Crystal, Symmetry, System, Functional, Result, experiment
BiTiRuO₆, P312, -, r2SCAN, ΔHf -1.91 eV atom⁻¹, -
Nb₅AuBeGa, Fmmm, -, r2SCAN, magnetization M 0.00 μB/atom, -
Ti2Mn3Si, P63/mmc, -, r2SCAN, mass density 5.98 g/cm3, -
2H-LiTaSe₂, -, -, r2SCAN, mass density 7.97 g/cm3; decomposition energy (negative if stable) -8 meV per atom; cohesive energy 4.80 eV atom⁻¹, -
LuScO₃, R3̄, -, PBE, volume 12.9 Å3/atom, -
Cd(OH)₂, Pmn2₁, -, "r2SCAN+D4, quasi-harmonic to first order", "r²SCAN orientation-averaged coefficient of linear thermal expansion at 300 K 15.5 ppm/°C; mean linear CTE (300–1000 K, r2SCAN) 17.8 ppm/°C; average Grüneisen parameter at 300 K (r2SCAN) 1.08; αV BT (300 K, r²SCAN) 2.87 MPa/K", -
Be₃Se₂S, Cmc2₁, -, HSEsol, calculated smallest valence-to-conduction band separation at the same k-point 4.05 eV; mass density 3.80 g/cm3; decomposition energy (negative if stable) 13 meV per atom, -
LuNi2In, Fm-3m, -, r2SCAN, mass density 10.52 g/cm3; decomposition energy (negative if stable) 52 meV per atom; cohesive energy 4.42 eV atom⁻¹; N(EF) 0.58 per eV per atom, -
AgCuHgCl₄, I4̄, -, HSE06, volume 28.1 Å3/atom, -
C15 TaV₂, -, (100) slab, r2SCAN, surface energy 3.02 J/m2, -
Cs₂PdICl₅, I4mm, -, HSE06 under pressure (with r2SCAN+rVV10's cells and pressures), volume deformation potential aV of the HSE06 gap 4.97 eV; HSE06 minimum direct gap deformation potential dE_g^dir/d ln V 4.61 eV, -
Ba₄SnSbI, Imma, -, r2SCAN+rVV10, magnetization M 0.00 μB/atom, -
CaGdAlTiO₆, Pc, -, r2SCAN+U, mass density 5.68 g/cm3; decomposition energy (negative if stable) 5 meV per atom, -
Nb₂W₅Co₆, R3m, -, r2SCAN, mass density 14.00 g/cm3; decomposition energy (negative if stable) 72 meV per atom; cohesive energy 6.20 eV atom⁻¹; N(EF) 0.70 per eV per atom, -
Hf₃SnN, Cmcm, -, r2SCAN, magnetization M 0.00 μB/atom, -
inverse spinel NiFe₂O₄, Imma, -, HSE06, magnetization M 0.29 μB/atom, "NiFe2O4 (spinel, Fd-3m): saturation moment per atom = 0.329 μB (low temperature)"
KBaBi, F4̄3m, -, PBE, magnetization M 0.00 μB/atom, -
CuGaO₃, C2/m, -, r2SCAN+rVV10, mass density 5.89 g/cm3; decomposition energy (negative if stable) 79 meV per atom; cohesive energy 4.47 eV atom⁻¹, -
CsAu₅Se₃, Ibam, -, PBE, volume 31.8 Å3/atom, -
Rb2Ca(SeO3)2, R-3m, -, r2SCAN, magnetization M 0.00 μB/atom, -
Sr₂TaVO₆, Fm3̄m, -, r2SCAN, ΔHf -3.21 eV atom⁻¹, -
KCuRu₂O₆, C2/m, -, r2SCAN+rVV10, magnetization M 0.00 μB/atom, -
KAgCrO₄, Cmcm, NSP calculation, r2SCAN+U, mass density 4.07 g/cm3, -
CoTiF₈, Imm2, -, r2SCAN+U, volume 11.9 Å3/atom, -
K₄Na₂Os₂O₁₁, P4mm, -, r2SCAN, volume 15.0 Å3/atom, -
Co₄S₁₅, Pm, -, HSE06, calculated Eg 1.34 eV, -
C15 LaPt₂, Fd3̄m, -, r2SCAN, ΔHf -1.16 eV atom⁻¹, -
ZrTiCr₄, P6₃mc, -, r2SCAN, magnetization M 0.00 μB/atom, -
ReBe3, P63/mmc, -, PBE, magnetization M 0.00 μB/atom, -
LiMnIrSb, F-43m, -, r2SCAN, magnetization M 1.00 μB/atom, -
CeBeN₂, Cmcm, -, r2SCAN, mass density 6.73 g/cm3; cohesive energy 5.75 eV atom⁻¹, -
W5P4, I4/m, -, PBE, ΔHf -0.35 eV atom⁻¹, -